r2SCAN meta-GGA run on Au5Cu3Ni (space group Fmm2) (remark: doubtful: it includes the strain energy of another functional's geometry) finished: E_mix (ref. Au5Cu4 and Au5Ni4, both I4/mmm) = -2.450 meV atom⁻¹